Simulation summary

Crystal, Symmetry, measured, Functional, Result
C7H8OS2, Pca21, -, r2SCAN+rVV10, electron density of states mass 7.8 m_e; effective density of conduction states at 300 K 5.4e+20 per cm³; distance to the next conduction band 0.00 eV; hole mass 2.8 m_e; hole density of states mass 3.6 m_e; effective density of valence states at 300 K 1.7e+20 per cm³
CsWH₂F₈, #2, -, r2SCAN+U, electron density of states mass 10 m_e; effective density of conduction states at 300 K 8e+20 per cm³; distance to the next conduction band of its spin 0.17 eV; distance to the conduction bottom of the other spin 0.52 eV; hole mass 9.2 m_e; hole density of states mass 8.1 m_e
KYVCl₆, #163, -, r2SCAN+U+rVV10, electron density of states mass 11 m_e; effective density of conduction states at 300 K 8.6e+20 per cm³; distance to the next conduction band of its spin 0.00 eV; distance to the conduction bottom of the other spin 0.02 eV; hole mass 45 m_e; hole density of states mass 22 m_e
K₂Mn₃O₇, #2, -, r2SCAN+U, electron density of states mass 5.9 m_e; effective density of conduction states at 300 K 3.6e+20 per cm³; distance to the next conduction band of its spin 0.00 eV; distance to the conduction bottom of the other spin 0.49 eV; hole mass 15 m_e; hole density of states mass 9.5 m_e
RbKNiH₆, #156, -, r2SCAN+rVV10, electron density of states mass 3.2 m_e; effective density of conduction states at 300 K 1.5e+20 per cm³; distance to the next conduction band 1.01 eV; hole mass 1.9 m_e; hole density of states mass 3.3 m_e; effective density of valence states at 300 K 1.5e+20 per cm³
Al₃H₇S, #156, -, r2SCAN+rVV10, electron density of states mass 4.5 m_e; effective density of conduction states at 300 K 2.4e+20 per cm³; distance to the next conduction band 1.42 eV; hole mass 2.3 m_e; hole density of states mass 4.7 m_e; effective density of valence states at 300 K 2.5e+20 per cm³
Sr₂FeSbO₆, #225, -, r2SCAN+U, electron density of states mass 6.9 m_e; effective density of conduction states at 300 K 4.6e+20 per cm³; distance to the next conduction band of its spin 0.02 eV; hole mass 0.84 m_e; hole density of states mass 2.1 m_e; effective density of valence states at 300 K 7.4e+19 per cm³
Tl₂Sm₂NpS₆, #12, -, r2SCAN+rVV10, electron density of states mass 4.2 m_e; effective density of conduction states at 300 K 2.2e+20 per cm³; distance to the next conduction band of its spin 0.00 eV; hole mass 1.9 m_e; hole density of states mass 2.6 m_e; effective density of valence states at 300 K 1e+20 per cm³
neighborite (NaMgF₃), -, -, DFT (r2SCAN), electron density of states mass 0.55 m_e; effective density of conduction states at 300 K 1e+19 per cm³; distance to the next conduction band 2.65 eV; hole mass 12 m_e; hole density of states mass 24 m_e; effective density of valence states at 300 K 3e+21 per cm³
BaSbAsO6, P312, -, DFT (r2SCAN), electron density of states mass 0.46 m_e; effective density of conduction states at 300 K 7.8e+18 per cm³; distance to the next conduction band 2.20 eV; hole mass 5.1 m_e; hole density of states mass 17 m_e; effective density of valence states at 300 K 1.7e+21 per cm³
KSbClF₃, #61, -, DFT (r2SCAN), electron density of states mass 9.2 m_e; effective density of conduction states at 300 K 7e+20 per cm³; distance to the next conduction band 0.00 eV; hole mass 12 m_e; hole density of states mass 16 m_e; effective density of valence states at 300 K 1.5e+21 per cm³
Sr₃CaCl₄F₄, #99, -, DFT (r2SCAN), electron density of states mass 0.61 m_e; effective density of conduction states at 300 K 1.2e+19 per cm³; distance to the next conduction band 0.29 eV; hole mass 4.9 m_e; hole density of states mass 7.3 m_e; effective density of valence states at 300 K 5e+20 per cm³
K₄CdZnGe₂, #12, -, DFT (r2SCAN), electron density of states mass 0.90 m_e; effective density of conduction states at 300 K 2.1e+19 per cm³; distance to the next conduction band 0.37 eV; hole mass 1.0 m_e; hole density of states mass 1.1 m_e; effective density of valence states at 300 K 2.8e+19 per cm³
Ba3GdTiS6, R-3c, -, r2SCAN+rVV10, electron density of states mass 5.1 m_e; effective density of conduction states at 300 K 2.9e+20 per cm³; distance to the next conduction band of its spin 0.00 eV; hole mass 3.4 m_e; hole density of states mass 8.8 m_e; effective density of valence states at 300 K 6.6e+20 per cm³
SO₂, #41, -, r2SCAN+rVV10, electron density of states mass 2.8 m_e; effective density of conduction states at 300 K 1.2e+20 per cm³; distance to the next conduction band 0.22 eV; hole mass 2.0 m_e; hole density of states mass 2.1 m_e; effective density of valence states at 300 K 7.7e+19 per cm³
LuAg₂ScO₄, #164, -, DFT (r2SCAN), electron density of states mass 0.66 m_e; effective density of conduction states at 300 K 1.3e+19 per cm³; distance to the next conduction band 1.24 eV; hole mass 2.0 m_e; hole density of states mass 7.3 m_e; effective density of valence states at 300 K 5e+20 per cm³
CsRbCdGe, #38, -, DFT (r2SCAN), electron density of states mass 0.36 m_e; effective density of conduction states at 300 K 5.4e+18 per cm³; distance to the next conduction band 0.44 eV; hole mass 1.5 m_e; hole density of states mass 1.7 m_e; effective density of valence states at 300 K 5.5e+19 per cm³
K₂NF₇, #2, -, DFT (r2SCAN), electron density of states mass 13 m_e; effective density of conduction states at 300 K 1.2e+21 per cm³; distance to the next conduction band of its spin 0.00 eV; distance to the conduction bottom of the other spin 4.74 eV; hole mass 20 m_e; hole density of states mass 17 m_e
CsSb(SO₄)₂, #19, -, DFT (r2SCAN), electron density of states mass 2.4 m_e; effective density of conduction states at 300 K 9.5e+19 per cm³; distance to the next conduction band 0.00 eV; hole mass 17 m_e; hole density of states mass 17 m_e; effective density of valence states at 300 K 1.7e+21 per cm³
galena (PbS), #225, "hole mass = 0.1 m_e (halite, density-of-states)", HSE06 + spin-orbit coupling, electron density of states mass 0.24 m_e; effective density of conduction states at 300 K 2.9e+18 per cm³; hole mass 0.10 m_e; hole density of states mass 0.23 m_e; effective density of valence states at 300 K 2.8e+18 per cm³
C6H9N3O5, P-1, -, r2SCAN+rVV10, electron density of states mass 4.2 m_e; effective density of conduction states at 300 K 2.2e+20 per cm³; distance to the next conduction band 0.08 eV; hole mass 8.2 m_e; hole density of states mass 10 m_e; effective density of valence states at 300 K 8.1e+20 per cm³
Pb₃Si₂B₆O₁₆, #2, -, DFT (r2SCAN), electron density of states mass 1.1 m_e; effective density of conduction states at 300 K 2.9e+19 per cm³; distance to the next conduction band 0.81 eV; hole mass 3.9 m_e; hole density of states mass 5.5 m_e; effective density of valence states at 300 K 3.3e+20 per cm³
YAsO₃, #148, -, r2SCAN+rVV10, electron density of states mass 4.4 m_e; effective density of conduction states at 300 K 2.3e+20 per cm³; distance to the next conduction band 0.21 eV; hole mass 7.2 m_e; hole density of states mass 18 m_e; effective density of valence states at 300 K 1.9e+21 per cm³
CaMgMnCl₆, #102, -, r2SCAN+U, electron density of states mass 7.7 m_e; effective density of conduction states at 300 K 5.4e+20 per cm³; distance to the next conduction band of its spin 0.00 eV; hole density of states mass 20 m_e; effective density of valence states at 300 K 2.3e+21 per cm³; distance to the next valence band of its spin 0.00 eV